Ga-Zn-O in the amorphous phase (Ga:Zn at. ratio 2:1), interstitial H (charge 0; as H on metal; nearest metals Zn at 1.8 Å, Zn at 1.9 Å, Zn at 2.8 Å, Zn at 3.1 Å and Ga at 3.3 Å) / HSE06 on r2SCAN geometries (remark: not checked against measurements; a learned potential made the glass; this form is never the stable one in HSE06) / standard deviation of the whole ESR pattern from In, Ga and H hyperfine splittings 18.1 mT / standard deviation of the whole ESR pattern from In, Ga and H hyperfine splittings (without the nucleus that adds most) 0.6 mT / participation ratio of the spin (as a share of a cell of about 170 atoms) 0.026
amorphous InGaZnO4 of low density (4.75 g/cm³), O vacancy (charge +1; the missing O was bonded to 3 In; nearest metals In at 2.0 Å, In at 2.3 Å, In at 2.4 Å, Ga at 3.3 Å and Ga at 3.7 Å) / r2SCAN (remark: not checked against measurements; a learned potential made the glass; this form is never the stable one in HSE06) / standard deviation of the whole ESR pattern from In, Ga and H hyperfine splittings 400.5 mT / standard deviation of the whole ESR pattern from In, Ga and H hyperfine splittings (without the nucleus that adds most) 55.8 mT / participation ratio of the spin (as a share of a cell of about 170 atoms) 0.047
amorphous phase of In-Ga-Zn-O with 2:1:1 cation stoichiometry, O vacancy (charge +1; the missing O was bonded to 1 In, 1 Ga and 1 Zn; nearest metals Ga at 1.8 Å, In at 2.3 Å, Zn at 2.6 Å, Ga at 3.4 Å and Zn at 3.5 Å) / HSE06 on r2SCAN geometries (remark: not checked against measurements; a learned potential made the glass; it may ionize in a larger cell; this form is never the stable one in HSE06) / standard deviation of the whole ESR pattern from In, Ga and H hyperfine splittings 93.2 mT / standard deviation of the whole ESR pattern from In, Ga and H hyperfine splittings (without the nucleus that adds most) 56.0 mT / participation ratio of the spin (as a share of a cell of about 170 atoms) 0.038
amorphous phase of In-Ga-Zn-O with 2:3:1 cation stoichiometry, interstitial H (charge 0; as H on metal; nearest metals Zn at 1.9 Å, Zn at 1.9 Å, In at 2.8 Å, In at 3.0 Å and Ga at 3.2 Å) / r2SCAN (remark: not checked against measurements; a learned potential made the glass; this form is never the stable one in HSE06) / standard deviation of the whole ESR pattern from In, Ga and H hyperfine splittings 14.8 mT / standard deviation of the whole ESR pattern from In, Ga and H hyperfine splittings (without the nucleus that adds most) 6.5 mT / participation ratio of the spin (as a share of a cell of about 170 atoms) 0.055
amorphous In-Ga-Zn oxide (In:Ga:Zn = 1:3:2), O vacancy (charge +1; the missing O was bonded to 1 In and 2 Ga; nearest metals Ga at 1.8 Å, Ga at 1.8 Å, In at 2.5 Å, Ga at 3.0 Å and Zn at 3.2 Å) / HSE06 on r2SCAN geometries (remark: not checked against measurements; a learned potential made the glass; this form is never the stable one in HSE06) / standard deviation of the whole ESR pattern from In, Ga and H hyperfine splittings 47.8 mT / standard deviation of the whole ESR pattern from In, Ga and H hyperfine splittings (without the nucleus that adds most) 27.5 mT / participation ratio of the spin (as a share of a cell of about 170 atoms) 0.044
amorphous phase of In-Ga-Zn-O with 4:2:3 cation stoichiometry, O vacancy (charge +1; the missing O was bonded to 3 In and 1 Zn; nearest metals Zn at 2.0 Å, In at 2.1 Å, In at 2.5 Å, In at 3.0 Å and Zn at 3.6 Å) / HSE06 on r2SCAN geometries (remark: not checked against measurements; a learned potential made the glass; it may ionize in a larger cell; this form is never the stable one in HSE06) / standard deviation of the whole ESR pattern from In, Ga and H hyperfine splittings 283.3 mT / standard deviation of the whole ESR pattern from In, Ga and H hyperfine splittings (without the nucleus that adds most) 42.9 mT / participation ratio of the spin (as a share of a cell of about 170 atoms) 0.065
Ga-Zn-O in the amorphous phase (Ga:Zn at. ratio 5:1), O vacancy (charge +1; the missing O was bonded to 2 Ga and 1 Zn; nearest metals Ga at 1.6 Å, Ga at 1.7 Å, Zn at 2.2 Å, Ga at 2.9 Å and Ga at 3.2 Å) / r2SCAN (remark: not checked against measurements; a learned potential made the glass; this form is never the stable one in HSE06) / standard deviation of the whole ESR pattern from In, Ga and H hyperfine splittings 60.7 mT / standard deviation of the whole ESR pattern from In, Ga and H hyperfine splittings (without the nucleus that adds most) 35.1 mT / participation ratio of the spin (as a share of a cell of about 170 atoms) 0.048
amorphous In-Zn oxide (In:Zn = 1:3), interstitial H (charge 0; as H on metal; nearest metals Zn at 1.7 Å, Zn at 1.9 Å, In at 2.1 Å, In at 2.7 Å and Zn at 3.1 Å) / r2SCAN (remark: not checked against measurements; a learned potential made the glass; the structure isn't a minimum in HSE06; this form is never the stable one in HSE06) / standard deviation of the whole ESR pattern from In, Ga and H hyperfine splittings 18.4 mT / standard deviation of the whole ESR pattern from In, Ga and H hyperfine splittings (without the nucleus that adds most) 13.9 mT / participation ratio of the spin (as a share of a cell of about 150 atoms) 0.067